Calculated properties

monoclinic Pt7Rh3 (100) surface (C2/m, No. 12), 20.6 Å film; PET-MAD-S 1.6 (machine-learned potential); surface formation energy: 2.2 J m-2
monoclinic ordered Mg0.5Zn0.5Se0.75Te0.25 (010) surface (Cm, No. 8), 4.2 Å film; DFT-PBEsol; surface formation energy: 0.3 J m-2
MnFeAl2 (I-4m2), (100) surface, 3.6 Å film; MACE-MPA-0 (machine-learned potential); surface formation energy: 1.7 J m-2
CaSn2Se3 (C2/m), (010) surface, 12.7 Å film; DFT (LDA) (remark: doubtful: it includes the strain energy of another functional's geometry); surface formation energy: 0.6 J m-2
tetragonal ordered Hf0.5Zr0.5Ga (001) surface (I-4m2, No. 119), 10.1 Å film; r2SCAN+rVV10; surface formation energy: 1.8 J m-2
YPtPdIn (F-43m), (110) surface, 11.8 Å film; DFT-r2SCAN; surface formation energy: 1.1 J m-2
CsCl-type LaTl (Pm-3m), (110) surface, 11.1 Å film; r2SCAN+SOC (remark: doubtful: it includes the strain energy of another functional's geometry); surface formation energy: 0.8 J m-2
trigonal FeIO6Sr (11-20) surface (P312, No. 149), 7.8 Å film; BLYP (remark: not the ground state; doubtful: it includes the strain energy of another functional's geometry); surface formation energy: 0.0 J m-2
rhombohedral ordered In0.75Ga0.25Te (11-20) surface (R-3m, No. 166), 10.7 Å film; DFT (LDA) (remark: doubtful: it includes the strain energy of another functional's geometry); surface formation energy: 0.5 J m-2
tetragonal Au2Cu (001) surface (I4/mmm, No. 139), 11.4 Å film; SevenNet-0 (machine-learned potential); surface formation energy: 0.7 J m-2
tetragonal K3NiO2 (100) surface (P42/mnm, No. 136), 12.0 Å film; DFT-r2SCAN; surface formation energy: 0.6 J m-2
hexagonal BMg3N3 (0001) surface (P63/m, No. 176), 11.2 Å film; DFT-HSE06; surface formation energy: 0.7 J m-2